DFT results

compound & symmetry & functional & remark & result \\
\hline
aluminum tin fluoride AlSnF7 & #63 & r2SCAN meta-GGA & the crystal is unstable & decomposition energy per F2 released 4.24 eV per molecule \\
HfSbSiSe6 & #2 & HSE06+D3 & - & calculated bandgap 0.00 eV \\